SevenNet-l3i5 (machine-learned potential) predicts that the Nᵢ⁰ defect in ε-Ti₂N (24-atom host supercell, Ti-rich regime) has an energy of formation of 2.40 eV.
PBE gives a neutral Ti vacancy in TiPdSi2 (Pmc21) (32-atom cell, from the pure elements) (remark: doubtful: it includes the strain energy of another functional's geometry) an energy of formation of 1.36 eV.
PBEsol gives the Au_In⁰ defect in cubic LiAuCuIn (#216) (32-atom supercell, referenced to the pure elements) (remark: doubtful) an energy of formation of -0.06 eV.
PBEsol predicts that a neutral H interstitial in HfZrTiGeO8 (I-4) (24-atom cell, from the pure elements) has an energy of formation of 1.91 eV.